DFT results

compound  system  functional  perpendicular distance d of the centre of mass from the sheet's central plane [angstrom]  lateral center-of-mass offset from the defect center [angstrom]  angle between the line from the molecule's N to its O and the normal that points away from the sheet [degrees]  charge carried by the molecule according to Bader partitioning [e]  shortest O···O contact distance, guest molecule to sheet [angstrom]  N–O bond length of the molecule [angstrom]
isolated NO molecule on unsupported graphene with a V6 pore (one hexagon removed) lined by 6 O atoms in place of C  in its physisorption well on the way out  r2SCAN+rVV10  1.90  0.01  179  -0.01  3.11  1.158